{"formula": "wurtzite gallium nitride", "case": "B-on-Ga substitution adjacent to interstitial N (B_Ga–N_i), charge +1, spin 1, about Cs symmetry, nucleus: Ga with 4 N at 1.96 to 2.03 Å, 3.37 Å from the atom with the most spin", "xc": "r2SCAN on HSE06 geometries", "quadrupole coupling eQVzz/h of ⁶⁹Ga [MHz]": -9.51, "net spin on the atom (in its Voronoi cell) [electrons]": 0.002}